{"compound": "Ni7PtSi4", "space_group": "I-42m", "method": "PET-OMat-S (machine-learned potential)", "modulus of rigidity (Hill average) [GPa]": 48.00, "VRH Young's modulus [GPa]": 131.3, "largest normal-mode wavenumber at the simulation cell's Brillouin-zone center [cm-1]": 431.2, "ν_VRH": 0.368, "isotropic aggregate VP [km s⁻¹]": 5.459, "transverse elastic wave velocity in the polycrystal [km s⁻¹]": 2.496}
{"compound": "BaCu2GaS4", "space_group": "I-42m", "system": "neutral Ga antisite on the S site, 32-atom supercell, referenced to the pure elements", "method": "HSE", "remark": "doubtful: it includes the strain energy of another functional's geometry", "defect formation enthalpy ΔHf [eV]": 0.8}
{"compound": "Ga7HgP4As4", "space_group": "P1", "system": "near pair", "method": "r2SCAN+SOC", "remark": "doubtful: it includes the strain energy of another functional's geometry", "pair interaction energy (negative = attractive) [eV]": -0.214}
{"compound": "TiSnPt2S8", "space_group": "P2/m", "method": "revTPSS", "calculated energy gap between occupied and unoccupied states [eV]": 0.000}
{"compound": "Be8SeO7", "space_group": "P3m1", "method": "DD-RSH-CAM", "energy at which optical absorption first reaches 10 per micrometre [eV]": 8.536, "reflectivity at 589 nm [%]": 7.825, "real refractive index (589 nm)": 1.777, "extinction coefficient at 589 nm": 0.000, "real refractive index (193 nm)": 1.960, "extinction coefficient at 193 nm": 0.000}
{"compound": "Cs2CaCdI6", "space_group": "P-3m1", "system": "(10-10)-oriented surface, 21.4 Å slab", "method": "r2SCAN+D4", "calculated bandgap energy [eV]": 2.9}
{"compound": "CoNi7", "space_group": "P-6m2", "system": "substitutional Cu on the Ni site (site 1 of 3), 1 in every 21 substituted", "method": "GGA-PBEsol", "substitutional energy [eV]": 0.1}
{"compound": "Au2Bi3", "space_group": "P6_3/mmc", "method": "GGA-PBEsol", "remark": "doubtful", "electronic DOS in a window of about ±0.2 eV centered on the Fermi energy [states/eV per atom]": 0.450}
{"compound": "Mn2FeGaC", "space_group": "P2/m", "system": "substitutional B on the C site, 1 in every 6 substituted", "method": "r²SCAN", "substitutional energy [eV]": 0.1}
{"compound": "HfZr3S4Se4", "space_group": "P1", "system": "neutral Zr vacancy (site 3 of 3), 24-atom cell, from the pure elements", "method": "HSE06+D3(BJ)", "remark": "doubtful: it includes the strain energy of another functional's geometry", "defect formation enthalpy ΔHf [eV]": 7.4}
{"compound": "YAuBi2", "space_group": "C2/m", "system": "neutral Bi vacancy defect (12-fold site), cell size N_atoms = 32", "method": "HSE", "electronic DOS in a window of about ±0.4 eV centered on the Fermi energy [states/eV per atom]": 0.318}
{"compound": "TiPd4", "space_group": "I4/m", "system": "(001)-oriented surface, 5.8 Å slab", "method": "HSE", "calculated bandgap energy [eV]": 0.0}
{"compound": "PbInGaO4", "space_group": "Imma", "method": "r²SCAN", "average volume per atom [Å3/atom]": 14}
{"compound": "Cs2ZrCl4Br2", "space_group": "C2/m", "system": "neutral Br vacancy defect, 36-atom supercell, referenced to the pure elements", "method": "HSE", "remark": "doubtful: it includes the strain energy of another functional's geometry", "defect formation enthalpy ΔHf [eV]": 3.2}
{"compound": "LaOH", "space_group": "F-43m", "system": "(110)-oriented surface, 9.9 Å slab", "method": "GGA-PBEsol", "E_vac − E_VBM [eV]": 4.2}
{"compound": "Ba2Au6ZnGa", "space_group": "R-3m", "system": "(11-20)-oriented surface, 10.3 Å slab", "method": "GGA-PBEsol", "vacuum work function [eV]": 4.2}